First-principles data

DFT (r2SCAN) gives trigonal IrS2 [P-3m1] a compression modulus of 69 GPa.
r2SCAN+rVV10 predicts that monoclinic AlNbSe2I5 [C2/m] has a compression modulus of 14 GPa.
DFT (r2SCAN) predicts that rhombohedral Y2Zr3Ta2C6 [R-3m] has a compression modulus of 162 GPa.
DFT (r2SCAN) predicts that orthorhombic Ag7Au11In2 [Pmm2] has a compression modulus of 125 GPa.
r2SCAN+rVV10 gives tetragonal HfAsSe [P4/nmm] a compression modulus of 115 GPa.
DFT (r2SCAN) gives NiAs-type NiTe [P63/mmc] a compression modulus of 53 GPa. Experimentally, it has a bulk modulus of 103 GPa.
r2SCAN+rVV10 predicts that tetragonal Y5SnTe4 [I4/m] has a compression modulus of 65 GPa.
r2SCAN+rVV10 gives Tm2O2S [P-3m1] a compression modulus of 142 GPa.
DFT (PBEsol) predicts that B-Nb2O5 [C2/c] has a compression modulus of 116 GPa.
DFT (r2SCAN) gives tetragonal CdBeO2 [I-42d] a compression modulus of 154 GPa.
DFT (r2SCAN) gives trigonal NiZr4Te8 [P-3m1] a compression modulus of 42 GPa.
DFT (r2SCAN) gives trigonal Pt7Ag5B2 [P31m] a compression modulus of 181 GPa.
r2SCAN+rVV10 gives tetragonal MgHgIn4Se8 [P-4] a compression modulus of 33 GPa.
DFT (r2SCAN) gives trigonal GeSi2O6 [P32] a compression modulus of 42 GPa.
DFT (r2SCAN) gives cubic Be7C2N2 [Fd-3m] a compression modulus of 214 GPa.
DFT (r2SCAN) predicts that Nd8SiO4(AsO4)7 [I222] has a compression modulus of 129 GPa.
DFT (r2SCAN) gives BiTa7O19 [P-6c2] a compression modulus of 200 GPa.
DFT (r2SCAN) gives trigonal Ga5Al(BO3)6 [P-3] a compression modulus of 217 GPa.
r2SCAN+rVV10 predicts that tetragonal (CO2)(SO2F2) [P-421m] has a compression modulus of 11 GPa.
r2SCAN+U predicts that orthorhombic NiTeO3 [Pbca] has a compression modulus of 67 GPa.
DFT (r2SCAN) gives enargite-type Cu3PSe4 a compression modulus of 72 GPa.
DFT (r2SCAN) predicts that ScMg4NbRh4 [Cmmm] has a compression modulus of 95 GPa.
r2SCAN+rVV10 gives triclinic Tl15Sr16AuBr32Cl16 [P1] a compression modulus of 24 GPa.
r2SCAN+rVV10 predicts that monoclinic MgSnO2(OH)2 [Pm] has a compression modulus of 96 GPa.